Computed values

CuMoO4 (C2/c) was studied in r2SCAN+U, where its total magnetic moment per atom equals 0.17 μB per atom. trigonal F6NbY (P312) was studied in DFT-r2SCAN, where its total magnetic moment per atom equals 0.00 μB per atom. Ca2SnS4 (I-42m) was studied in r2SCAN+rVV10, where its total magnetic moment per atom equals 0.00 μB per atom. Within DFT-r2SCAN, monoclinic BaCu2S3Sr (P21/m) is found to have a total magnetic moment per atom of 0.00 μB per atom. monoclinic In3Ni2Sc4Si (P2/m) was studied in DFT-r2SCAN (remark: the magnetic order is undecided), where its total magnetic moment per atom equals 0.02 μB per atom. monoclinic LaOPPt (P21/m) was studied in r2SCAN+rVV10, where its total magnetic moment per atom equals 0.00 μB per atom. Within optB86b-vdW, trigonal BiS (bismuth monosulfide) (P-3m1) is found to have a total magnetic moment per atom of 0.00 μB per atom. monoclinic Cu2O3Zn2 (P2) was studied in DFT-r2SCAN, where its total magnetic moment per atom equals 0.00 μB per atom. monoclinic Al20Fe18Ge (P2/m) was studied in DFT-r2SCAN, where its total magnetic moment per atom equals 0.00 μB per atom. La3O4 (C2/m) was studied in DFT-r2SCAN, where its total magnetic moment per atom equals 0.00 μB per atom. Within r2SCAN+rVV10, trigonal Cs2Ga6Ge3Te14 (P-3m1) is found to have a total magnetic moment per atom of 0.00 μB per atom. cubic AlAu (P213) was studied in DFT-r2SCAN, where its total magnetic moment per atom equals 0.00 μB per atom. Within DFT-r2SCAN, La3RuPb (P63/mmc) is found to have a total magnetic moment per atom of 0.00 μB per atom. Within r2SCAN+rVV10, orthorhombic As3Co2Nb (Pnma) is found to have a total magnetic moment per atom of 0.00 μB per atom. Within DFT-r2SCAN, trigonal At2Sn (P-3m1) is found to have a total magnetic moment per atom of 0.00 μB per atom. monoclinic F7Sb2 (P21/m) was studied in r2SCAN+rVV10, where its total magnetic moment per atom equals 0.00 μB per atom.